Simulation summary

When Ga_Si in La2 Mg1 O6 Si1 (space group R-3) (1 in 4) is calculated with hybrid DFT (HSE06), the computed widest gap near the Fermi level is 5.467 eV, the computed gap between filled and empty levels is 0.000 eV, the net spin moment of the cell is 1 μB and the largest spin moment on one atom is 0.052 μB. We ran MACE-MPA-0 (machine-learned potential) on Fe_Ti in N1 Ti1 Zr3 (space group R-3m) (1 in 7) and found that its substitution energy is 0.73 eV. When Va_Sr^{×} (site 2 of 4) in Bi4 O3 Sr10 (space group I4/mmm) (34-atom cell) is calculated with DFT (r2SCAN), the mean outward shift of the defect site's first shell of neighbours is 0.387 Å and the largest shift of a host atom is 0.545 Å. We ran HISS on AlB2-type YbB2 and found that its density of states within about 0.4 eV of the Fermi level is 0.324 states/eV per atom.